Ga6InAs2Sb5 in R3m by GGA-PBEsol → average DOS within approximately ±0.4 eV of the Fermi level 0.050 states/eV per atom
Al2Ga3AsSb4 in Cm by r²SCAN (remark: doubtful) → average DOS within approximately ±0.4 eV of the Fermi level 0.020 states/eV per atom
Y2La in P-6m2 by GGA-PBEsol → average DOS within approximately ±0.4 eV of the Fermi level 1.678 states/eV per atom
Ti3Zr2N5 in R-3m, neutral antisite zirconium on the titanium sublattice (Zr_Ti) (site 1 of 2), periodic cell with 40 atoms by r²SCAN → average DOS within approximately ±0.4 eV of the Fermi level 0.366 states/eV per atom
SnSi7 in P3m1, neutral silicon vacancy defect (Vac_Si) (site 6 of 7), periodic cell with 32 atoms by GGA-PBEsol → average DOS within approximately ±0.4 eV of the Fermi level 0.174 states/eV per atom
CeMg2Si2-type Pd2BaAs2, substitutional potassium on the barium site (K_Ba), 25% K-doped by rev-vdW-DF2 → average DOS within approximately ±0.4 eV of the Fermi level 0.621 states/eV per atom
Au2Y3 in P4/mbm by PW91 → average DOS within approximately ±0.4 eV of the Fermi level 1.076 states/eV per atom
GaTi6BSb in P-6, neutral titanium vacancy defect (Vac_Ti) (14-fold site), periodic cell with 27 atoms by GGA-PBE → average DOS within approximately ±0.4 eV of the Fermi level 0.983 states/eV per atom
CdPbTe2 in R-3m by r²SCAN (remark: doubtful) → average DOS within approximately ±0.4 eV of the Fermi level 0.092 states/eV per atom
AlCuMn6C2 in P4/mmm, substitutional titanium on the manganese site (Ti_Mn) (site 1 of 3), 1 out of 24 by r²SCAN → average DOS within approximately ±0.4 eV of the Fermi level 0.581 states/eV per atom, spin polarisation of the electronic states near the Fermi level -19.95 %, M_tot per cell 59 μB, largest local magnetic moment (spin contribution) 2.856 μB
BeAgP in P4/nmm by optB88-vdW → average DOS within approximately ±0.4 eV of the Fermi level 0.063 states/eV per atom
LiPdGa2 in Fm-3m, neutral Pd-on-Ga antisite, 32-atom cell by r²SCAN → average DOS within approximately ±0.4 eV of the Fermi level 0.264 states/eV per atom
Ga2Ba in P4/nmm, substitutional zinc on the gallium site (Zn_Ga) (site 2 of 2), 1 out of 16 by r²SCAN+D3(BJ)-ATM+SOC → average DOS within approximately ±0.4 eV of the Fermi level 0.300 states/eV per atom
CGe2Si5 in R3m by GFN1-xTB (tight binding) → average DOS within approximately ±0.4 eV of the Fermi level 0.121 states/eV per atom
h-RuZrP by GGA-PBEsol → average DOS within approximately ±0.4 eV of the Fermi level 0.528 states/eV per atom
AuPt7 in Fm-3m by r²SCAN → average DOS within approximately ±0.4 eV of the Fermi level 1.193 states/eV per atom
Ti3C2Ge MAX phase, substitutional tin on the germanium site (Sn_Ge), 1 out of 8 by r²SCAN → average DOS within approximately ±0.4 eV of the Fermi level 0.300 states/eV per atom
A15 V3Si in Pm-3n, Fe substituting for V, 1 in 24 by GGA-PBEsol → average DOS within approximately ±0.4 eV of the Fermi level 1.134 states/eV per atom
tetragonal LaC2, substitutional boron on the carbon site (B_C), 1 out of 16 by AM05 → average DOS within approximately ±0.4 eV of the Fermi level 0.322 states/eV per atom
Si7C in P-1, N substituting for C, 1 in 4 by WC → average DOS within approximately ±0.4 eV of the Fermi level 0.132 states/eV per atom
AgCsF3 in I4/mcm, neutral cesium vacancy defect (Vac_Cs), periodic cell with 30 atoms by GGA-PBEsol → average DOS within approximately ±0.4 eV of the Fermi level 0.217 states/eV per atom
V2ScN2Br in P-6m2, neutral nitrogen vacancy defect (Va_N), periodic cell with 24 atoms by GGA-PBEsol → average DOS within approximately ±0.4 eV of the Fermi level 0.729 states/eV per atom, spin polarisation of the electronic states near the Fermi level 1.93 %, M_tot per cell 0.640 μB, largest local magnetic moment (spin contribution) 0.124 μB
cubic Laves phase V2Zr, substitutional titanium on the zirconium site (Ti_Zr), 12.5% Ti-doped by GGA-PBEsol (remark: doubtful) → average DOS within approximately ±0.4 eV of the Fermi level 1.683 states/eV per atom
Pt3S2Se4 in C2/m, substitutional phosphorus on the sulfur site (P_S), 1 out of 6 by rev-vdW-DF2 (remark: doubtful: the average over energy may be far from the value at the Fermi level itself, and can even change the other way) → average DOS within approximately ±0.4 eV of the Fermi level 0.200 states/eV per atom
Ga3PtY in I-4m2 by r²SCAN+D3(BJ)-ATM → average DOS within approximately ±0.4 eV of the Fermi level 0.364 states/eV per atom
MoAs in P6_3/mmc, neutral molybdenum vacancy defect (Vac_Mo) (site 2 of 2), periodic cell with 32 atoms by DFT-LDA → average DOS within approximately ±0.4 eV of the Fermi level 0.500 states/eV per atom
Zr2CS MAX phase, neutral interstitial sulfur (S_i), periodic cell with 32 atoms by GGA-PBE → average DOS within approximately ±0.4 eV of the Fermi level 0.258 states/eV per atom
Hf2SSe2Te in P3m1, substitutional arsenic on the tellurium site (As_Te), 1 out of 4 by PBE+D3(BJ) → average DOS within approximately ±0.4 eV of the Fermi level 0.535 states/eV per atom
rutile-type OsO2, neutral boron at an interstitial site (B_i), periodic cell with 24 atoms by r²SCAN → average DOS within approximately ±0.4 eV of the Fermi level 0.393 states/eV per atom
MoTiC in P3m1 by LAK → average DOS within approximately ±0.4 eV of the Fermi level 0.430 states/eV per atom
Mo3TaGe4Si4 in I4mm by GGA-PBE → average DOS within approximately ±0.4 eV of the Fermi level 0.288 states/eV per atom
rutile CrO2 in P42/mnm by r²SCAN → average DOS within approximately ±0.4 eV of the Fermi level 0.242 states/eV per atom, spin polarisation of the electronic states near the Fermi level 99.99 %, largest local magnetic moment (spin contribution) 2.266 μB